When Ga4AlP3NSb (Cm) is calculated with r²SCAN (remark: doubtful: the cell and its end members may not have kept one structure), the alloy formation enthalpy from the Imm2 parent compounds Ga4AlP4Sb and Ga4AlN4Sb is 50.01 meV per atom. We ran WC on Ga4AlP2N2Sb (Imm2) (remark: doubtful: it includes the strain energy of another functional's geometry) and found that its alloy formation enthalpy from the Imm2 parent compounds Ga4AlP4Sb and Ga4AlN4Sb is 50.27 meV per atom.